MACE-MPA-0 (machine-learned potential) gives Pt<sub>3</sub>Ti<sub>2</sub> in C2/m (remark: without LO-TO splitting) an ω<sub>max</sub>(Γ) of 243 1/cm. PBEsol gives PdMoHf<sub>2</sub> in Cmmm (remark: doubtful: it relaxed to a cell whose proportions differ from the given one's by over 8%) a cell volume per atom of 17.6 Å^3/atom. PBEsol predicts that SnSi<sub>5</sub> in P3m1 (remark: without LO-TO splitting) has an ω<sub>max</sub>(Γ) of 483 1/cm. PBEsol predicts that SrCuO6I in P312 (+1.5% uniaxial strain along [1-100]) (remark: doubtful: two programs disagree under PBEsol) has a calculated bandgap energy of 0.43 eV. PBEsol gives CuCdTeF in P4/nmm an E<sub>f</sub> of -0.78 eV per atom. HISS gives Sn6SiO8 in F-43m (at 5 GPa) a lowest zone-center optical phonon frequency (negative if imaginary) of -95.76 1/cm. vdW-DF-cx gives Ni<sub>2</sub>ZrAs<sub>2</sub> in P-3m1 a cell volume per atom of 16.1 Å^3/atom. PET-OMat-S (machine-learned potential) gives Cd<sub>2</sub>RuTa<sub>3</sub> in P4/mmm a Voigt–Reuss–Hill shear modulus of 54.34 GPa, a modulus of elasticity (Hill average) of 144.5 GPa, a stiffness matrix element C11 of 246.1 GPa, a stiffness matrix element C12 of 95.82 GPa, a stiffness matrix element C13 of 113.2 GPa and a stiffness matrix element C33 of 158.2 GPa. HISS predicts that AuLiSrGeS<sub>2</sub>Se<sub>2</sub> in P1 has a calculated bandgap energy of 2.12 eV. r2SCAN+D3(BJ) predicts that Zn<sub>2</sub>Rb<sub>2</sub>OSe<sub>2</sub> in C2/m has a lowest zone-center optical phonon frequency (negative if imaginary) of 73.67 1/cm, a relative permittivity ε<sub>r</sub> (electronic contribution, averaged over directions) of 4.401 and a n<sub>∞</sub> (orientational average) of 2.098. rVV10 gives CoTeI in Pmmn (under uniaxial strain of +0.8% in the [100] direction) a lowest zone-center optical phonon frequency (negative if imaginary) of 51.35 1/cm. HSE06 gives Cu<sub>2</sub>MgS<sub>2</sub> in R-3m a mass per unit volume of 4.481 g/cm^3, a mean NN distance of 2.426 Å, a lattice parameter a of 3.769 Å, a c lattice constant of 19.47 Å and a mean S-site bond distance (CN = 7) of 2.518 Å. HSE06 predicts that AlLaAg2 in R-3m has an average DOS within approximately ±0.2 eV of the Fermi level of 0.346 states/eV per atom, an average Fermi velocity of 6.879 10⁵ m/s, a Voigt–Reuss–Hill shear modulus of 24.89 GPa, a modulus of elasticity (Hill average) of 66.10 GPa, a stiffness matrix element C11 of 119.2 GPa and a stiffness matrix element C12 of 52.03 GPa. N12 predicts that Tl2MnSnS4 in I-42m has a net magnetic moment μ of 0.00 μB per atom. PBEsol gives MgRh<sub>2</sub>Li in Fm-3m a cell volume per atom of 13.5 Å^3/atom. MACE-MPA-0 (machine-learned potential) gives CdAgY<sub>4</sub> in P4/mmm an E<sub>f</sub> of -0.21 eV per atom. SevenNet-0 (machine-learned potential) predicts that Hf4ZnP in I422 has a stiffness matrix element C44 of 53.59 GPa, a Poisson's ratio (Voigt–Reuss–Hill average) of 0.360, a polycrystalline longitudinal sound velocity of 4.087 km s⁻¹, a shear sound speed (polycrystalline) of 1.909 km s⁻¹ and an elastic-constant Debye temperature T<sub>D</sub> of 241.3 K. r2SCAN gives PtSn<sub>2</sub>S<sub>3</sub>Te<sub>3</sub> in P3m1 an average DOS within approximately ±0.2 eV of the Fermi level of 0.205 states/eV per atom. PBEsol gives InHgCsI<sub>6</sub> in P312 (remark: doubtful) a directional harmonic mean hole mass ⟨1/m<sub>h</sub>*⟩⁻¹ of 2.503 m0. When InP (F-43m) is measured, the band gap is 1.35 eV (sphalerite, at Γ). WC gives cubic InP in F-43m a calculated bandgap energy of 0.45 eV. r2SCAN predicts that Sn<sub>2</sub>Pd<sub>2</sub>CuAg<sub>3</sub> in Amm2 has an E<sub>f</sub> of -0.12 eV per atom. HSE06 gives CdBaOPo in P6<sub>3</sub>mc ((10-10) biaxial strain, ε = +2.25%) a calculated bandgap energy of 1.28 eV. PBEsol+SOC predicts that Sr2Fe2OS2Br2 in I4/mmm has a net magnetic moment μ of 0.86 μB per atom. r2SCAN predicts that Ti2Ag in I4/mmm has a lowest zone-center optical phonon frequency (negative if imaginary) of 129.8 1/cm.